{"compound": "SrLiP", "space_group": "P63/mmc, no. 194", "method": "optPBE-vdW", "incompressibility [GPa]": 46}
{"compound": "Sr2PbS3", "space_group": "Immm, no. 71", "method": "WC", "hole eff. mass (directional harmonic avg.) [m_0]": 0.422}
{"compound": "Hf3TiC2S2", "space_group": "P-3m1, no. 164", "system": "+1.2% biaxial strain in the (0001) plane", "method": "DFT (PBEsol)", "strain energy per atom [meV/atom]": 4.558, "mean in-plane normal stress in the tension-positive convention [GPa]": 4.369}
{"compound": "Be2CuScTe4", "space_group": "Aem2", "method": "SevenNet-0+D3(BJ) (machine-learned potential)", "S-wave velocity of the polycrystalline material [km s⁻¹]": 1.139, "Debye characteristic temperature from elastic data [K]": 130.9}